Computed values

According to DFT-PBEsol, ordered Pb-for-Ge substitution (1 per 16 Ge sites) in germanium (space group #227) (cell formula Ge15Pb, SG F-43m, charge 0) has a mean lattice parameter ⟨a⟩ (host-cell basis) of 5.759 angstrom. According to DFT-r2SCAN, ordered Ge-for-Si substitution (1 per 32 Si sites) in elemental silicon (space group #227) (cell formula Si31Ge, SG I-43m, charge 0) has a mean lattice parameter ⟨a⟩ (host-cell basis) of 5.446 angstrom and a volume change per Ge atom relative to the pure host of 2.2 Å^3. According to RPBE, ordered Y-for-Ga substitution (1 per 8 Ga sites) in gallium(III) arsenide (space group #216) (cell formula Ga7YAs8, SG F-43m, charge 0) has a mean lattice parameter ⟨a⟩ (host-cell basis) of 5.925 angstrom. According to DFT-PBEsol, ordered Si-for-Al substitution (1 per 8 Al sites) in aluminium nitride (space group #186) (wurtzite, charge-neutral Al7SiN8 supercell, space group P3m1) has a mean lattice parameter ⟨a⟩ (host-cell basis) of 3.099 angstrom and an average lattice constant ⟨c⟩ in terms of the host cell of 5.012 angstrom.